First-principles data

Crystal, Space group, Method, Spin polarization P close to the Fermi level [%], Largest single-site spin moment (m_max) [Bohr magnetons]
Ti4NbCo3, P4/mmm, r2SCAN+rVV10, 27.68, 1.395
Ti3Cu, Fm-3m, LAK, -4.13, 1.515